Calculated properties

Within HSE06, W_In in ordered In0.25Al0.75P (P-43m) (an ordered alloy) is found to have a shortest W–P bond length, q = -1 of 2.43 Å and a W displacement from the ideal lattice site, charge state -1 of 0.01 Å.